| Compound | Symmetry | System | Theory | Remark | Result |
|---|---|---|---|---|---|
| alpha-aluminum oxide | - | technetium dopant on an aluminum site (Tc(Al)), charge 0, spin 1, about C1 symmetry, nucleus: Tc with 6 O at 2.00 to 2.06 Å, part of the defect and with the most spin | HSE | transition-metal guests' couplings missed their lab check; the orbital term is left out, and may be large | smallest-magnitude principal component of the technetium-99 hyperfine interaction -202 MHz; ⁹⁹Tc principal hyperfine coupling constant of intermediate magnitude -409 MHz; ⁹⁹Tc hyperfine A-tensor eigenvalue with the largest absolute value -437 MHz; core spin-polarization term in the contact hyperfine coupling of technetium-99 -75.3 MHz |
| dried amorphous SiO2, with strained, exposed Si and 1.4 free OH per nm² | - | O atom (in CH3O; bonded to C, and to Si of the surface) of reacted SiPh(OMe)3 (split into C8H11O2Si (on O) and CH3O (on Si)), coverage 0.69 per nm² | r2SCAN ΔSCF on r2SCAN+rVV10 geometries | not checked against measurements; one small patch, and a learned potential made the glass; the surface is metastable, as it has a lower form; other products may be lower | core-level O 1s binding-energy shift (relative to O bonded to C and Si in gaseous SiPh(OMe)3) -0.37 eV; initial-state part of the O 1s shift (relative to O bonded to C and Si in gaseous SiPh(OMe)3) 0.25 eV |
| Ni(cyclo[C(CHCH3)CHCHCHCH])(EtCp) adsorbed on Ni/Si-terminated NiSi(111) precovered with 1.3 (EtCp) per nm² | - | slab area 1.54 × 10⁻¹⁴ cm² per cell | r2SCAN+rVV10//rev-vdW-DF2 | the same calculation in rev-vdW-DF2 missed its lab check on clean surfaces | formation energy (reference species: Ni(s), CH₄(g), H₂(g)) 14.30 eV |
| vacant Al site close to the coherent, pseudomorphic Al₀.₂₅Ga₀.₇₅N/GaN(0001) interface | - | 3.5 Å into the Al0.25Ga0.75N from interface 2, the N face, (000-1), of GaN against Al0.25Ga0.75N, at a site bonded to 4 N, Fermi level at the VBM of GaN, against fcc Al | HISS | one site in one model; the defect moves or rebonds away from this site; a hybrid's energy for a metal is a doubtful reference; not checked against measurements | defect formation energy in charge state +4 6.44 eV; defect formation energy in charge state +3 6.88 eV; defect formation energy in charge state +2 8.37 eV |
| bixbyite indium(III) oxide | - | fluorine–molybdenum defect pair (Fᵢ–Mo(In)), most stable geometry for each charge state | DD-r2SCAN | not checked against measurements | (+/0) charge transition level above the VBM 2.86 eV; ∂(ε(+1/0) − E_VBM)/∂P 1 meV/GPa; pressure coefficient of the energy separation from the (+1/0) level up to the CBM 35 meV/GPa |
| interstitial O near the HfO₂/GaN(0001) interface | - | 0.3 Å into the GaN from interface 1, the Ga face, (0001), of GaN against HfO2, bonded to 1 Ga + 1 N at charge 0, bonded to 1 Ga + 2 Hf at charge -2 | HSE | one site in one model; a metastable level; the defect moves or rebonds away from this site; its depth differs with its charge; this method missed its lab check | (-1/-2) charge transition level above the VBM of amorphous HfO₂ 1.58 eV; CTL (-1/-2) depth below the a-HfO₂ CBM 3.97 eV |
| β-Si3N4(0001) with 6.0 NH2 and 6.0 NH per nm² | - | band of the N-H stretch of weakly hydrogen-bonded NH bonded to two Si (one mode per cell) at the reacting site before the step N-H* + Ru(EtCp)(dmpd) → N-Ru(EtCp)* + Hdmpd (dmpd = 2,4-dimethylpentadienyl), 1.5 nm² cell | rev-vdW-DF2 | - | average length of the bonds undergoing the stretching vibration 1.032 Å |
| Mo(110)-(2×1) with 0.5 ML of O in threefold hollow sites | - | Cl atom (bonded to W, and to 2 Mo of the surface) of intact adsorbed WCl5, adsorbed at an areal density of 0.89/nm² | r2SCAN on r2SCAN+rVV10 geometries | partly dissociated, with a bond stretched by over 18%; at best metastable, as a reacted form is lower | ground-state q_Bader(Cl) -0.58 e |
| adsorbed IrF₆ on Ir(211) with preadsorbed B at 3.7 atoms/nm² | - | slab area 1.09 × 10⁻¹⁴ cm² per cell | r2SCAN+rVV10//rev-vdW-DF2 | the same calculation in rev-vdW-DF2 missed its lab check on clean surfaces | E_ads (negative if bound) -4.61 eV |
| the gas-phase dissociation ScCl2(NEtMe) → ScCl2 + NEtMe | - | - | CCSD(T)//ωB97X-D3(BJ) | not checked against measurements | dissociation energy at 0 K 4.30 eV |
| indium zinc oxide (amorphous, 1 In per 1 Zn) | - | O atom (bonded to 2 In and 2 Zn; 2.74 Å from the defect) at an O vacancy with one H 2.2 Å away (charge -1; as H on metal; the missing O was bonded to 2 In and 1 Zn; the metals nearest to the vacant site are In at 1.6 Å, In at 1.8 Å, Zn at 2.3 Å, In at 3.2 Å and In at 3.3 Å) | HSE06 on r2SCAN geometries | such values missed their lab check; a learned potential made the glass; the structure isn't a minimum in HSE06; it may ionize in a larger cell; metals trap two of the electrons, and in HSE06 such forms are almost never as stable as charge +1 | ¹⁷O quadrupolar coupling constant C_Q 1.56 MHz |
| gaseous Pt(CH3O)(CH3)(CO)2 | - | - | ωB97X-D3(BJ) | - | μ_tot 1.74 D |
| gas-phase ligand exchange Ti(CH3)CpCl2 + Al(CH3)3 → Ti(CH3)2CpCl + Al(CH3)2Cl | - | - | ωB97X-D3(BJ) | - | bond length r(Ti–Cl) (reactant 1, reacting bond) 2.22 Å; Mayer bond order (MBO) of the reactive Ti–Cl bond in the first reactant 1.10; Ti partial charge in the first reactant (Hirshfeld scheme) 0.37 e; R_Al–C (reacting bond in reactant 2) 1.96 Å; MBO of the reacting Al–C bond in reactant 2 1.05; Al Hirshfeld charge (reactant 2) 0.59 e |
| silicon | - | manganese–gallium defect pair (Mnᵢ–Ga(Si)), charge +1, spin 5/2, about C3v symmetry, nucleus: Si with 3 Si at 2.35 to 2.40 Å, 1 Ga at 2.49 Å and 1 Mn at 2.71 Å, 2.71 Å from the atom with the most spin, mean of 3 alike | PBEsol on HSE06 geometries | - | net spin within the atom's Voronoi cell 0.081 electrons |
| Cl on N's site beside a vacancy of N in free-standing monolayer h-BN | - | - | r2SCAN+rVV10 | - | most stable charge state for EF at midgap 0.00 e |
| beta-Ga2O3 | C2/m | Mg on Ga's site next to S on O's site, charge 0, spin 1/2, on the O site with 3 Ga at a mean 1.91 Å and the Ga site with 6 O at a mean 2.00 Å, about C1 symmetry, nucleus: Ga with 6 O at 1.92 to 2.07 Å, 3.19 Å from the atom with the most spin | HSE | this charge is never the stable one | CQ(⁶⁹Ga) 9.97 MHz; EFG asymmetry parameter η 0.38; net spin within the atom's Voronoi cell -0.003 electrons; s-projected spin magnetization within the atom's PAW sphere -0.001 electrons; l = 1 component of the spin population in the atom's PAW sphere -0.002 electrons |